Computed values

According to r²SCAN+rVV10 with HSE06 band edges, a tetragonal YSi2(101)/tetragonal BiOF(001) stack (remark: this method failed a lab check: a barrier's change between two metals on one substrate) has a barrier height ΦBn of 0.525 eV and a barrier height ΦBp of 3.68 eV. At the r²SCAN+rVV10 with HSE06 band edges level, a cubic Laves phase ScNi2(111)/α-SnWO4(010) stack (remark: this method failed a lab check: a barrier's change between two metals on one substrate) shows a barrier height ΦBn of -0.00790 eV and a barrier height ΦBp of 1.79 eV. At the r²SCAN+rVV10 with HSE06 band edges level, Im-3m Nb(100) on Fm-3m BaSe(100) (remark: this method failed a lab check: a barrier's change between two metals on one substrate) shows a barrier height ΦBn of 0.241 eV and a barrier height ΦBp of 2.43 eV. According to r²SCAN+rVV10 with HSE06 band edges, an orthorhombic W2C(010)/tetragonal Ba4Sb2O(101) stack (remark: this method failed a lab check: a barrier's change between two metals on one substrate) has a barrier height ΦBn of 0.101 eV and a barrier height ΦBp of 0.855 eV. According to r²SCAN+rVV10 with HSE06 band edges, a hexagonal Zr(0001)/rhombohedral NaLuS2(10-14) stack (remark: this method failed a lab check: a barrier's change between two metals on one substrate) has a barrier height ΦBn of 0.301 eV and a barrier height ΦBp of 2.95 eV. According to r²SCAN+rVV10 with HSE06 band edges, a Td-WTe2(001)/cubic BeSe(111)B stack, lattice match 4 (remark: this method failed a lab check: a barrier's change between two metals on one substrate) has a barrier height ΦBn of 2.69 eV and a barrier height ΦBp of 0.643 eV. At the r²SCAN+rVV10 with HSE06 band edges level, C2/m NbTe2(10-1) on Fm-3m KH(100) (remark: this method failed a lab check: a barrier's change between two metals on one substrate) shows a barrier height ΦBn of 3.95 eV and a barrier height ΦBp of 0.559 eV. At the r²SCAN+rVV10 with HSE06 band edges level, a MAX-phase Ti2AlN(10-10)/cubic CdSe(110) stack (remark: this method failed a lab check: a barrier's change between two metals on one substrate) shows a barrier height ΦBn of -0.398 eV and a barrier height ΦBp of 1.79 eV. At the r²SCAN+rVV10 with HSE06 band edges level, I4/mmm In(110) on F-43m ZnS(110), fit 2 (remark: this method failed a lab check: a barrier's change between two metals on one substrate) shows a barrier height ΦBn of 1.57 eV and a barrier height ΦBp of 1.83 eV. As measured, In on ZnS has a Schottky barrier for electrons of 1.5 eV (300 K, n-type; average where reported values spread). At the r²SCAN+rVV10 with HSE06 band edges level, Pm-3m PrMg(110) on R-3m SrUO4(11-20) (remark: this method failed a lab check: a barrier's change between two metals on one substrate; 4f levels left out) shows a barrier height ΦBn of 0.453 eV and a barrier height ΦBp of 2.91 eV. According to r²SCAN+rVV10 with HSE06 band edges, a tetragonal NbP(001)/cubic AlAs(110) stack (remark: this method failed a lab check: a barrier's change between two metals on one substrate) has a barrier height ΦBn of 1.04 eV and a barrier height ΦBp of 0.943 eV. At the r²SCAN+rVV10 with HSE06 band edges level, RuAl(110) on Mg-ended KMgF3(001) (cubic perovskite structure) shows a barrier height ΦBn of 4.55 eV.